First-principles data

| crystal | system | theory | remark | CBM depth below vacuum [eV] |
|---|---|---|---|---|
| Bi₂Te₂S | atomically thin sheet, two layers, turned 180°, Te over Te | RPBE+D3 | - | 4.4 |
| MoSTe | sheet, two layers, turned 180°, S over a hollow | r²SCAN | doubtful | 3.3 |